{"compound": "ZrSSe", "space_group": "P21/m", "system": "-1.5% biaxial strain in the (100) plane", "method": "optPBE-vdW", "remark": "without LO-TO splitting", "highest optical phonon frequency at Γ [cm-1]": 311}
{"compound": "trigonal WHfSe3Te", "space_group": "P3m1", "method": "r2SCAN+rVV10", "remark": "without LO-TO splitting", "highest optical phonon frequency at Γ [cm-1]": 286}
{"compound": "monoclinic CsRb2NbSe3Te", "space_group": "Cm", "system": "uniaxial strain ∥ [010]: +1%", "method": "HISS", "remark": "without LO-TO splitting", "highest optical phonon frequency at Γ [cm-1]": 330}
{"compound": "tetragonal BaPbF4", "space_group": "P4/mmm", "method": "SG4", "remark": "without LO-TO splitting", "highest optical phonon frequency at Γ [cm-1]": 321}
{"compound": "trigonal YSn2N3", "space_group": "P-3m1", "method": "DFT-PBEsol", "remark": "without LO-TO splitting", "highest optical phonon frequency at Γ [cm-1]": 500}
{"compound": "trigonal ordered RbLaS0.5Se1.5", "space_group": "P3m1", "system": "lattice parameters set to Cs2La2SSe3 values", "method": "DFT-PBEsol", "remark": "without LO-TO splitting", "highest optical phonon frequency at Γ [cm-1]": 222}
{"compound": "B20 PtAl", "space_group": "P213", "system": "+1.5% shear strain between [110] and [001]", "method": "EAM (force field)", "remark": "without LO-TO splitting", "highest optical phonon frequency at Γ [cm-1]": 310}
{"compound": "orthorhombic Nb5Ag", "space_group": "Cmmm", "system": "uniaxial strain ∥ [100]: +3%", "method": "DFT-PBEsol", "remark": "without LO-TO splitting", "highest optical phonon frequency at Γ [cm-1]": 231}
{"compound": "rhombohedral AuAgCl6", "space_group": "R-3", "system": "biaxially strained by -1% in the (0001) plane", "method": "PBEsol+D3(BJ)-ATM", "remark": "without LO-TO splitting", "highest optical phonon frequency at Γ [cm-1]": 315}
{"compound": "trigonal La3In2Al", "space_group": "P-3m1", "method": "DFT-HSE06", "remark": "without LO-TO splitting", "highest optical phonon frequency at Γ [cm-1]": 207}
{"compound": "tetragonal CaCo2SiSb", "space_group": "I4mm", "method": "DFT-PBEsol", "remark": "without LO-TO splitting", "highest optical phonon frequency at Γ [cm-1]": 395}
{"compound": "tetragonal B3N2P", "space_group": "I-4m2", "system": "under an applied pressure of 12 GPa", "method": "DFT-r2SCAN", "remark": "without LO-TO splitting", "highest optical phonon frequency at Γ [cm-1]": 1090}
{"compound": "ScGaTe3", "space_group": "Cmc21", "method": "r2SCAN+D3(BJ)", "remark": "without LO-TO splitting", "highest optical phonon frequency at Γ [cm-1]": 249}
{"compound": "CsLiSe", "space_group": "P4/nmm", "method": "PET-OMat-S+D3(BJ) (machine-learned potential)", "remark": "without LO-TO splitting", "highest optical phonon frequency at Γ [cm-1]": 344}
{"compound": "tetragonal ordered MnIn0.5Al0.5", "space_group": "P4/mmm", "method": "DFT-PBEsol", "remark": "without LO-TO splitting", "highest optical phonon frequency at Γ [cm-1]": 334}
{"compound": "tetragonal Cu2CdTiS4", "space_group": "I-42m", "method": "PET-MAD-S 1.6 (machine-learned potential)", "remark": "without LO-TO splitting", "highest optical phonon frequency at Γ [cm-1]": 399}